3C-SiC (space group F-43m) doped with 1.5×10²¹ cm⁻³ O occupying 3.12% of the Si sites, periodic dopants (q = 0, site sym. mm2), undoped r2SCAN cell, w/o SOC
functional: HSE06 on r2SCAN geometries
remark: not checked against measurements
total spin moment per impurity: 2 μB
local magnetization on O: 0.12 μB
local magnetic moment on the neighbors of O: 0.78 μB

InAlP2 (P-4m2) with C on 6.25% of the Al sites (6.8×10²⁰ cm⁻³), ordered alloy, periodic array of neutral dopants, at the undoped r2SCAN lattice, site symmetry m, no spin-orbit coupling
functional: r2SCAN meta-GGA
remark: not checked against measurements; another form is close in energy, and other methods may prefer it
total spin moment per impurity: 1 μB
local magnetization on C: 0.35 μB
local magnetic moment on the neighbors of C: 0.03 μB

bulk ZnO (P63mc) in which molybdenum occupies 6.25% of the zinc positions (impurity density 2.6×10²¹ cm⁻³), periodic array of neutral dopants, undoped r2SCAN lattice, site symmetry m, no SOC
functional: r2SCAN meta-GGA
remark: not checked against measurements; another form is close in energy, and other methods may prefer it
total spin moment per impurity: 2.94 μB
local magnetization on Mo: 2.32 μB
local magnetic moment on the neighbors of Mo: 0.20 μB

bulk SiGe (F-43m) in which 0.926% of the germanium sites are occupied by nitrogen (impurity density 2.2×10²⁰ cm⁻³), ordered alloy at its undoped r2SCAN lattice constants, regularly spaced neutral dopants with local 3m symmetry, without spin-orbit effects
functional: r2SCAN meta-GGA
remark: not checked against measurements
total spin moment per impurity: 1 μB
local magnetization on N: 0.05 μB
local magnetic moment on the neighbors of N: 0.24 μB

MgZnO2 (Pmc2₁) containing 6.6×10²⁰ cm⁻³ Ce dopants on Mg sites (Ce occupancy of 3.12% of the Mg sites), long-range-ordered alloy, regularly spaced neutral dopants, constrained to the pristine r2SCAN cell, no SO coupling
functional: TASK on r2SCAN geometries
remark: not checked against measurements
total spin moment per impurity: 1.04 μB
local magnetization on Ce: 0.96 μB
local magnetic moment on the neighbors of Ce: -0.05 μB

bulk SiGe (F-43m) in which 1.56% of the germanium sites are occupied by cadmium (impurity density 3.7×10²⁰ cm⁻³), long-range-ordered alloy, regularly spaced neutral dopants, constrained to the pristine r2SCAN cell, no SO coupling
functional: LAK on r2SCAN geometries
remark: not checked against measurements; its carriers are neither clearly free nor bound
total spin moment per impurity: 1.36 μB
local magnetization on Cd: 0.13 μB
local magnetic moment on the neighbors of Cd: 0.24 μB

Si (Fd-3m) substitutionally doped with 1.5×10²¹ cm⁻³ Zn (3.12 at.%), periodically doped with neutral impurities, r2SCAN cell parameters from before doping, excluding SOC
functional: HSE06 on r2SCAN geometries
remark: not checked against measurements; unreliable, as the coarse k-mesh may polarize the carriers falsely
total spin moment per impurity: 2 μB
local magnetization on Zn: 0.18 μB
local magnetic moment on the neighbors of Zn: 0.40 μB

SiGe (F-43m) with Mg on 3.12% of the Ge sites (7.3×10²⁰ cm⁻³), ordered alloy, periodic array of neutral dopants, at the undoped r2SCAN lattice, no spin-orbit coupling
functional: HSE06 on r2SCAN geometries
remark: not checked against measurements; unreliable, as the coarse k-mesh may polarize the carriers falsely; its carriers are neither clearly free nor bound
total spin moment per impurity: 2 μB
local magnetization on Mg: 0.05 μB
local magnetic moment on the neighbors of Mg: 0.39 μB

GaAs (F-43m) with Pb on 6.25% of the Ga sites (1.4×10²¹ cm⁻³), periodic array of neutral dopants, at the undoped r2SCAN lattice, no spin-orbit coupling
functional: HSE06 on r2SCAN geometries
remark: not checked against measurements; unreliable, as the coarse k-mesh may polarize the carriers falsely; its carriers are neither clearly free nor bound
total spin moment per impurity: 0.98 μB
local magnetization on Pb: 0.15 μB
local magnetic moment on the neighbors of Pb: 0.34 μB

β-Ga2O3:V (C2/m, [V] = 6.3×10²⁰ cm⁻³, on 1.67% of Ga sites), periodically repeated neutral dopants, site with 6 O neighbors, r2SCAN lattice constants of the pristine host, no SOC
functional: LAK on r2SCAN geometries
remark: not checked against measurements
total spin moment per impurity: 2 μB
local magnetization on V: 1.85 μB
local magnetic moment on the neighbors of V: -0.02 μB

hexagonal SiC (4H, P6₃mc) with 3.0×10²¹ Cd atoms/cm³ occupying 6.25% of the Si positions, ordered neutral h-site dopants, 4 C neighbors, undoped-host lattice (r2SCAN), site sym. 3m, w/o SOC
functional: HSE06 on r2SCAN geometries
remark: not checked against measurements; another form is close in energy, and other methods may prefer it
total spin moment per impurity: 0.22 μB
local magnetization on Cd: 0.03 μB
local magnetic moment on the neighbors of Cd: 0.09 μB

In-site-doped In2O3 (Ia-3) with [Mn]/([Mn] + [In]) = 3.12% (9.5×10²⁰ cm⁻³), dopants: neutral and periodic, site neighbors: 6 O, lattice: undoped r2SCAN, site symmetry: 2, SOC: off
functional: HSE06 on r2SCAN geometries
remark: not checked against measurements; another form is close in energy, and other methods may prefer it
total spin moment per impurity: 4 μB
local magnetization on Mn: 3.84 μB
local magnetic moment on the neighbors of Mn: -0.02 μB